Calculated properties

At the optB88-vdW//rev-vdW-DF2 level, the reaction Ir(C2H4)2(Cp)* → Ir(C2H4)2* + (Cp)* on Ir(111) precovered with 1.9 (Cp) per nm² (1.61 nm² cell) (remark: the same calculation in rev-vdW-DF2 missed its lab check on clean surfaces' barriers; the layer has a lower arrangement that the search missed; the path may rise further; only an estimate, as no saddle converged) shows an activation barrier from the adsorbed reactant of 0.97 eV. At the r2SCAN+rVV10//rev-vdW-DF2 level, Rh(CH<sub>2</sub>CHCH<sub>2</sub>)(CO)* ⟶ Rh(CO)* + CH<sub>2</sub>CHCH<sub>2</sub>* on Al/Rh-terminated RhAl(110) with an AlCl areal density of 4.9 per nm² (1.01 nm² cell) (remark: the same calculation in rev-vdW-DF2 missed its lab check on clean surfaces' barriers; an adsorbed state may be short-lived) shows an activation barrier from the adsorbed reactant of 0.54 eV. According to r2SCAN+rVV10//rev-vdW-DF2, the bond-breaking step H<sub>2</sub>O* → OH* + hydrogen adatom on rhodium (111) with a preadsorbed CH<sub>2</sub>CHCH<sub>2</sub> density of 3.0 nm⁻² (1.01 nm² cell) (remark: the same calculation in rev-vdW-DF2 missed its lab check on clean surfaces' barriers; the slab's lower magnetic state isn't used) has an activation barrier from the adsorbed reactant of 0.67 eV, a reverse activation barrier from the separately adsorbed products of 0.98 eV and an energy of the transition state relative to the gas-phase reactant of 0.25 eV. According to rev-vdW-DF2, the reaction TiBr2* → TiBr* + Br* on Si/Ti-terminated C54-TiSi2(131) (axes a < b < c) (remark: this method missed its lab check; the saddle has no imaginary mode on a rigid slab) has an activation barrier from the adsorbed reactant of 0.95 eV. At the RPBE//rev-vdW-DF2 level, decomposition of Mo(PF<sub>3</sub>)<sub>6</sub>* to Mo(PF<sub>3</sub>)<sub>5</sub>* + PF<sub>3</sub>* on t-MoSi<sub>2</sub>(112) with Si termination and a precoverage of 2.4 Cl/nm² (1.65 nm² cell) (remark: the reactant is unbound in this method, so this means little) shows an activation barrier from the adsorbed reactant of 1.64 eV. According to optB88-vdW//rev-vdW-DF2, the reaction AlH3(N(CH3)3)* → AlH2(N(CH3)3)* + H* on Al/Ni-terminated NiAl(110) precovered with 0.6 iPr-amd per nm² (1.64 nm² cell, iPr-amd: N,N'-diisopropylacetamidinate) (remark: the same calculation in rev-vdW-DF2 missed its lab check on clean surfaces' barriers) has an activation barrier from the adsorbed reactant of 0.10 eV and an energy of the transition state relative to the gas-phase reactant of -1.73 eV. At the RPBE//rev-vdW-DF2 level, NbCl<sub>5</sub>* → NbCl<sub>4</sub>* + Cl* over Si-terminated NbSi<sub>2</sub>(10-12) in the presence of 6.5 CH<sub>3</sub> per nm² (1.53 nm² cell) (remark: the surface itself rearranges; includes a transfer of charge that depends on the cell, and is probably overstated; the layer rearranges into a higher form than its reference, and a lower one may exist; may include a further rebuilding of the surface; getting through the layer probably has a higher barrier) shows an activation barrier from the adsorbed reactant of 3.14 eV. At the r2SCAN+rVV10//rev-vdW-DF2 level, CH<sub>3</sub>CH<sub>2</sub>CH<sub>2</sub>* scission to CH<sub>3</sub>CH<sub>2</sub>CH* + H* on Si-terminated ZrSi<sub>2</sub> (021) (axis convention c < a < b) (remark: the same calculation in rev-vdW-DF2 missed its lab check) shows an activation barrier from the adsorbed reactant of 1.12 eV. According to RPBE//rev-vdW-DF2, the reaction CH3N(CH3)CH2CH* → CH3N(CH3)CHCH* + H* on Co/Si-terminated CoSi2(110) has an activation barrier from the adsorbed reactant of 0.88 eV. At the r2SCAN+rVV10//rev-vdW-DF2 level, the reaction Ni(CH3N(CH2)CH2CH(CH3)O)(dmap)* → Ni(dmap)* + CH3N(CH2)CH2CH(CH3)O* on Ni(111) (dmap: 1-dimethylamino-2-propoxide) (remark: the same calculation in rev-vdW-DF2 missed its lab check; its magnetic state may differ from rev-vdW-DF2's; the barrier may be too low, as DFT didn't follow the whole path) shows an activation barrier from the adsorbed reactant of 0.66 eV. At the r2SCAN+rVV10//rev-vdW-DF2 level, the step 1,3-cyclohexadiene* → cyclo[CH<sub>2</sub>CHCHCHCHCH]* + H* on Ru(0001) bearing a precoverage of 7.9 CO per nm² (1.02 nm² cell, chd: 1,3-cyclohexadiene) (remark: the same calculation in rev-vdW-DF2 missed its lab check on clean surfaces' barriers) shows an activation barrier from the adsorbed reactant of 0.04 eV and an energy of the transition state less that on the clean surface, both relative to the gas of 0.80 eV. At the r2SCAN+rVV10//rev-vdW-DF2 level, the decomposition of surface-bound Mo(CH<sub>2</sub>CHCH<sub>2</sub>)<sub>4</sub> to surface-bound Mo(CH<sub>2</sub>CHCH<sub>2</sub>)<sub>3</sub>(CH<sub>2</sub>CHCH) and H on Mo(110) with 11.4 coadsorbed O atoms per nm² (1.75 nm² cell) (remark: the same calculation in rev-vdW-DF2 missed its lab check on clean surfaces' barriers; the layer has a lower arrangement that the search missed; the layer rearranges into a higher form than its reference, and a lower one may exist; a lower path may have been missed) shows an activation barrier from the adsorbed reactant of 1.43 eV and an energy of the transition state relative to the gas-phase reactant of 0.08 eV. According to optB88-vdW//rev-vdW-DF2, splitting of Hf(NH<sub>3</sub>)F<sub>3</sub>* into HfF<sub>3</sub>* + NH<sub>3</sub>* on the mixed hafnium/nitrogen-terminated HfN(100) surface (remark: the same calculation in rev-vdW-DF2 missed its lab check) has an activation barrier from the adsorbed reactant of 0.59 eV. According to RPBE//rev-vdW-DF2, transfer of a CH<sub>3</sub>CH(CH<sub>2</sub>)CH<sub>3</sub> ligand from adsorbed Al(CH<sub>3</sub>CH(CH<sub>2</sub>)CH<sub>3</sub>)2(EtCp) to the Al-terminated RuAl(100) surface, leaving Al(CH<sub>3</sub>CH(CH<sub>2</sub>)CH<sub>3</sub>)(EtCp)* (remark: an adsorbate's ring lies on the surface, and has nearly left its metal) has an activation barrier from the adsorbed reactant of 0.61 eV. According to r2SCAN+rVV10//rev-vdW-DF2, splitting of CCHCHC(O)CCHCHC* into co-products CCHCHCO* and CCHCHC* on the (111) face of platinum (remark: the same calculation in rev-vdW-DF2 missed its lab check) has an activation barrier from the adsorbed reactant of 0.86 eV. According to r2SCAN+rVV10//rev-vdW-DF2, Co(CH<sub>2</sub>CHCH<sub>2</sub>)(CO)<sub>3</sub>* dissociation to Co(CH<sub>2</sub>CHCH)(CO)<sub>3</sub>* and H* on the Co/Si-terminated CoSi(100) surface at a preadsorbed CO coverage of 3.8 nm⁻² (1.56 nm² cell) (remark: the same calculation in rev-vdW-DF2 missed its lab check on clean surfaces' barriers; the slab's lower magnetic state isn't used) has an activation barrier from the adsorbed reactant of 1.16 eV, a reverse activation barrier from the separately adsorbed products of 1.31 eV and an energy of the transition state relative to the gas-phase reactant of -1.40 eV. According to optB88-vdW//rev-vdW-DF2, the surface reaction Al(C<sub>2</sub>H<sub>5</sub>)F_ads → AlF_ads + C<sub>2</sub>H<sub>5</sub>_ads on Ni<sub>2</sub>Al<sub>3</sub>(10-11), Al termination (remark: the same calculation in rev-vdW-DF2 missed its lab check; the barrier may be too low, as DFT didn't follow the whole path) has an activation barrier from the adsorbed reactant of 0.41 eV. According to RPBE//rev-vdW-DF2, cyclo[C(CH<sub>2</sub>CH<sub>3</sub>)(SiCl<sub>3</sub>)CHCHCHCH](ads) → cyclo[C(CH<sub>2</sub>CH<sub>3</sub>)(SiCl<sub>2</sub>)CHCHCHCH](ads) + Cl(ads) on Ni/Si-terminated NiSi(010), axes ordered b < a < c (remark: may include a sideways shift of the top layer, which this method favours) has an activation barrier from the adsorbed reactant of 1.66 eV and an energy of the transition state relative to the gas-phase reactant of 1.23 eV. At the rev-vdW-DF2 level, HCHO* → HCO* + H* on Al/Cu-terminated θ-CuAl<sub>2</sub>(101) (remark: this method missed its lab check) shows an activation barrier from the adsorbed reactant of 1.06 eV and an energy of the transition state relative to the gas-phase reactant of -0.54 eV. At the r2SCAN+rVV10//rev-vdW-DF2 level, the surface reaction CH<sub>3</sub>N(CH<sub>3</sub>)CH<sub>2</sub>CH(O)N(CH<sub>3</sub>)CH<sub>3</sub>_ads → CH<sub>3</sub>N(CH<sub>3</sub>)CH<sub>2</sub>CHN(CH<sub>3</sub>)CH<sub>3</sub>_ads + O_ads on single-crystal Co(0001) (remark: the same calculation in rev-vdW-DF2 missed its lab check) shows an activation barrier from the adsorbed reactant of 0.79 eV. According to r2SCAN+rVV10//rev-vdW-DF2, SiH<sub>2</sub>I<sub>2</sub>* → SiHI<sub>2</sub>* + H* over Si-terminated TaSi<sub>2</sub>(10-12) in the presence of 7.9 CH<sub>3</sub> per nm² (1.53 nm² cell) (remark: the same calculation in rev-vdW-DF2 missed its lab check on clean surfaces' barriers; the surface itself rearranges; an adsorbed state may be short-lived; it may split as it lands; the layer has a lower arrangement that the search missed; the saddle is mainly another motion than the bond's breaking) has an activation barrier from the adsorbed reactant of 0.58 eV. According to optB88-vdW//rev-vdW-DF2, the reaction Rh(Me-amd)(CO)* → Rh(Me-amd)* + CO* on Si-terminated MnP-type RhSi(011) (axes b < a < c) precovered with 15.2 Si per nm² (1.58 nm² cell, Me-amd: N,N'-dimethylacetamidinate) (remark: the same calculation in rev-vdW-DF2 missed its lab check on clean surfaces' barriers; the surface itself rearranges; an adsorbed state may be short-lived; the barrier may be far too high, as the path may not begin at the reactant's lowest pose) has an activation barrier from the adsorbed reactant of 0.86 eV. According to rev-vdW-DF2, the reaction HI* → H* + I* on Al/Sc-terminated Al3Sc(111) precovered with 6.0 I per nm² (1.16 nm² cell) (remark: this method missed its lab check on clean surfaces' barriers) has an activation barrier from the adsorbed reactant of 0.17 eV, a reverse activation barrier from the separately adsorbed products of 1.40 eV and an energy of the transition state relative to the gas-phase reactant of -0.08 eV. According to r2SCAN+rVV10//rev-vdW-DF2, the reaction Al(CH3CH(CH2)CH3)Cl2* → AlCl2* + CH3CH(CH2)CH3* on Al/Cu-terminated η2-CuAl(001) (axes b < c < a) (remark: the same calculation in rev-vdW-DF2 missed its lab check) has an activation barrier from the adsorbed reactant of 0.68 eV and an energy of the transition state relative to the gas-phase reactant of -1.72 eV.